| Formula | Case | Theory | Remark | log10 of the fractional coverage of physisorbed or chemisorbed intact molecules in equilibrium with the gas at 400 °C, not counting reactions |
|---|---|---|---|---|
| bare Mo(110) surface | MoOF4 adsorbed on a full inhibitor layer of (dimethylamino)trimethylsilane (bound by SiMe3(NMe2) → SiC5H14N* + ½ H2; 2.0 per nm²), at a gas pressure of 10 Pa, in a 1.54 nm² simulation cell | transition-state theory on rev-vdW-DF2//r²SCAN+rVV10 | not checked against measurements; the inhibitors move aside, over an unknown barrier; with estimated vibrations | 0.0 |